Calculated properties

formula	space group	system	method	remark	result
Rh3Cd2P	P4132	(110) surface	RPBE	on (110), O next to Cd and Rh, H to Rh	dissociative chemisorption energy of H$_2$O with fragments on neighbouring sites at the RPBE level -0.21 eV
Tm-Ru-Sn compound Tm$_2$Ru$_2$Sn	P4/mbm, No. 127	-	DFT (r2SCAN)	-	B$_0$ 118 GPa
H$_2$O$_2$Se$_2$Zn$_3$	Fdd2, No. 43	-	r2SCAN+rVV10	-	formation enthalpy -1.0 eV atom⁻¹
Tb-Pd-Tl compound TbPdTl	P$\bar{6}$2m, No. 189	(11$\bar{2}$1) face, differently terminated	DFT (r2SCAN)	-	surface energy 1.1 J m⁻²
magnesium indium chloride Mg$_3$In$_2$Cl$_8$	R$\bar{3}$m, No. 166	-	r2SCAN+rVV10	-	B$_0$ 15 GPa
U3Rh4P4	Immm	(121) surface	DFT (r2SCAN)	-	surface energy 1.3 J m⁻²
gallium tantalum oxide GaTaO$_4$	I4$_1$md, No. 109	-	HSEsol	-	V/N 11 Å³/atom
lithium lutetium oxide Li$_{10}$Lu$_{10}$O$_{19}$	C2, No. 5	(010) face	DFT (r2SCAN)	-	surface energy 0.8 J m⁻²
CaCo2Si2	P4/nmm	-	DFT (r2SCAN)	-	shear modulus μ 61 GPa; Young's modulus 158 GPa
Ba$_2$Cl$_2$KP	P$\bar{3}$m1, No. 164	-	r2SCAN+rVV10	-	shear modulus μ 16 GPa; Young's modulus 39 GPa
Ba$_3$N$_2$O$_{12}$Si$_6$(2$\bar{1}$$\bar{1}$3) surface	R$\bar{3}$, No. 148	-	DFT (r2SCAN)	-	surface energy 0.8 J m⁻²
NaSr$_4$YAlCm(BO$_3$)$_6$	P1, No. 1	-	hybrid DFT (HSE06)	-	computed direct band gap 6.54 eV
GaNdO$_{12}$Pb$_2$SrTi$_3$	P2$_1$, No. 4	-	DFT (r2SCAN)	4f moments left out	magnetic moment 0.0 Bohr magnetons per atom
lithium bismuth telluride LiBi$_2$Te$_4$	R$\bar{3}$m, No. 166	(10$\bar{1}$1) face	r2SCAN+rVV10	-	surface energy 0.3 J m⁻²
Mn5Si	C2/m	-	DFT (r2SCAN)	-	formation enthalpy -0.1 eV atom⁻¹
silver iridium oxide AgIrO$_3$	F$\bar{4}$3m, No. 216	-	DFT (r2SCAN)	-	V/N 13 Å³/atom